crystal	space group	system	theory	remark	result
Tl3RbCs2I6	C2/m	-	DFT-r2SCAN	-	formation energy -1.36 eV atom⁻¹
FeTeMoO6	P21212	-	DFT-r2SCAN	not the ground state	maximum local spin moment 3.543 μB
C4Cl4S3	P-1	-	r2SCAN+D3(BJ)	-	calculated E_g 1.98 eV
SnMg2O4	C2/m	-	DFT-r2SCAN	-	calculated E_g 3.22 eV
NbCl5	P63/mmc	-	DFT (LDA)	-	effective mass of electrons 2.22 m₀
MoAl6O12	R-3	-	DFT (LDA)	doubtful: it includes the strain energy of another functional's geometry	formation energy -3.01 eV atom⁻¹
VNbO5	P4/nmm	+1.5% uniaxial strain along [100]	r2SCAN+D3(BJ)	-	volume per atom 13.1 Å3/atom
In4AuP2	C2/m	-	SevenNet-0 (machine-learned potential)	-	formation energy -0.08 eV atom⁻¹